Calculated properties

- Al4PAs3 (space group P-4m2): PET-OMat-S (machine-learned potential) volume 22.8 Å³ per atom
- PtCoCaO6 (space group P312): optB88-vdW density of states within about 0.2 eV of the Fermi level 0.587 states/eV per atom, spin polarisation near the Fermi level -47.80 %, largest spin moment on one atom 0.922 μB
- Al2ZnCoY (space group I4mm): DFT (PBEsol) volume 16.9 Å³ per atom
- WNb7 (space group I4/mmm): DFT (PBEsol) resistivity from phonons at 300 K (in the basal plane) 14.65 μΩ cm, resistivity from phonons at 300 K (along c) 18.50 μΩ cm, electron-phonon coupling constant λ 0.964, electrons' mean free path at 300 K 3.562 nm